[AM05] Mn2FeIn in P4/mmm: formation energy per atom = 0.29 eV atom⁻¹
[r2SCAN] Ca3BBiO3 in P63/mmc: formation energy per atom = -2.55 eV atom⁻¹
[HSE06] In4SiO8 in C2/m: formation energy per atom = -1.71 eV atom⁻¹
[PBEsol] Rb4AuBr3 in Cmmm: formation energy per atom = -1.40 eV atom⁻¹
[PBEsol] ScZrRh2 in P4/mmm: formation energy per atom = -0.88 eV atom⁻¹
[PBEsol] BiInF4 in C2/c: formation energy per atom = -2.11 eV atom⁻¹
[PBEsol] InGaAl2Sb4 in P3m1: formation energy per atom = -0.09 eV atom⁻¹
[PET-OMat-S (machine-learned potential)] TiIrRhAl in I-4m2: formation energy per atom = -1.00 eV atom⁻¹